At the DFT-PBEsol level, SiGe9 (space group Imm2) shows a formation energy per atom of 0.01 eV per atom.
At the r2SCAN+rVV10 level, ReSnS4 (space group P-6m2) shows a formation energy per atom of -0.29 eV per atom.